First-principles data

formula  system  method  mean Mo-H bond length between added atoms and the substrate [Å]
Mo/Si-terminated Cr3Si-type Mo3Si(100) with one H atom adsorbed in each surface cell  cell cross-section parallel to the surface: 95 Å²  DFT-r2SCAN  1.90